Crystal & Space group & System & Functional & Remark & C 1s core-level binding energy shift relative to substitutional C on the O site in charge state -2 [eV] & Initial-state contribution to the C 1s core-level shift relative to substitutional C on the O site in charge state -2 [eV] & Core-hole screening contribution to the C 1s binding-energy shift with respect to substitutional C_O with charge -2 [eV] \\
\hline
HfZrO$_4$ (HZO) & Pc, no. 7 & C$_{\mathrm{O}}$-C$_{\mathrm{O}}$ associate, polar orthorhombic phase, Hf and Zr in alternate (001) planes, charge 0, on the O site with 2 Hf at 2.12 to 2.24 Å and 2 Zr at 2.15 to 2.26 Å and the O site with 2 Hf at 2.13 to 2.25 Å and 2 Zr at 2.13 to 2.26 Å, atom: C with 1 C at 1.36 Å, 2 Zr at 2.18 to 2.21 Å and 2 Hf at 2.32 to 2.58 Å, part of the defect & r2SCAN ΔSCF & such values missed their lab check & 2.54 & 2.29 & 0.25 \\